crystal, case, functional, density [g/cc], effective polar phonon frequency ω_eff [cm^-1]
"monoclinic (P21/c) ZrO2 with Y on 3.12% of the cation sites, Ga on 3.12% of the cation sites and compensating vacancies on 1.56% of the O sites", "stress-free, one quasi-random Zr30YGaO63 cell", r2SCAN+rVV10, 5.765, 343